At the r²SCAN level, substitutional Si on an Mo site at the coincidence interface between tetragonal MoSi2(110) and O-terminated α-quartz SiO2(0001) (one antisite in an interface area of 1.59 nm², surface-cell ratio 9:7, relative rotation 19°, mismatch accommodated in SiO2 (4.4%, 4%)) (remark: not checked against measurements; an idealized interface, with no sites tried inside the SiO2; the partner has distorted) shows an E_seg at the most stable segregation site, relative to a substitutional site in bulk MoSi2 (negative if bound) of -6.26 eV.
At the r²SCAN level, Al on the Mo site at the (114)[1-10] symmetric tilt grain boundary in C11b MoSi2 (Mo substitutional site, 2.6 Å off the boundary plane, 1 solute/0.81 nm²) (remark: not checked against measurements) shows an E_seg relative to a substitutional site in bulk MoSi2 (negative if bound) of -0.86 eV.
According to PBEsol, Mn substituting for Mo at the coincidence interface of tetragonal MoSi2(110) with Si-terminated 3C-SiC(111) (one impurity atom per 0.71 nm², near-coincidence match of 4:9 surface cells, in-plane rotation 0.1°, misfit accommodated by straining SiC -2% and -2.3%) (remark: not checked against measurements; an idealized interface, with no sites tried inside the SiC) has an E_seg at the most stable segregation site, relative to a substitutional site in bulk MoSi2 (negative if bound) of -1.27 eV.
At the r²SCAN level, Mn occupying Si sites at the coincidence-lattice interface of tetragonal MoSi2(110) against N-terminated TiN(111) (one impurity atom per 0.71 nm², near-coincidence match of 4:9 surface cells, in-plane rotation 0.1°, misfit accommodated by straining TiN 0.9% and 0.6%) (remark: not checked against measurements; an idealized interface, with no sites tried inside the TiN; the solute relaxes over 1 Å off that site) shows an E_seg at the most stable segregation site, relative to a substitutional site in bulk MoSi2 (negative if bound) of -1.40 eV.
According to r²SCAN, Cu substituting for Mo at the coincidence interface of tetragonal MoSi2(110) with Ti(0001) (substituting on the most compressed Mo site, one solute atom per 0.71 nm², matched at 4:9 surface cells, rotated by 0.1°, Ti strained by 2.8% and 2.5%) (remark: not checked against measurements; an idealized interface, with no sites tried inside the Ti) has an E_seg relative to a substitutional site in bulk MoSi2 (negative if bound) of -0.34 eV.